Calculated properties

| crystal | symmetry | theory | remark | total magnetic moment per atom [μB per atom] |
|---|---|---|---|---|
| hexagonal Zr<sub>5</sub>Al<sub>4</sub> | No. 193 | r²SCAN | - | 0.00 |
| orthorhombic Sc<sub>8</sub>Zr<sub>4</sub>Co<sub>2</sub>RuSnSi<sub>2</sub> | No. 71 | r²SCAN | - | 0.00 |
| hexagonal KZr<sub>2</sub>O<sub>2</sub>N | No. 186 | PBEsol | - | 0.00 |
| orthorhombic LaTi<sub>3</sub>Bi<sub>4</sub> | No. 69 | r2SCAN+rVV10 | - | 0.00 |
| cubic Cs<sub>2</sub>Sn<sub>2</sub>Te<sub>3</sub> | No. 199 | r2SCAN+rVV10 | - | 0.00 |
| Zn15PtHf16O48 | P1 | HSE06 | - | 0.00 |
| hexagonal Ba<sub>3</sub>GaN<sub>3</sub> | No. 176 | r²SCAN | - | 0.00 |
| monoclinic Nb<sub>3</sub>Fe<sub>3</sub>Al<sub>2</sub> | No. 15 | r²SCAN | the magnetic order is undecided | 0.00 |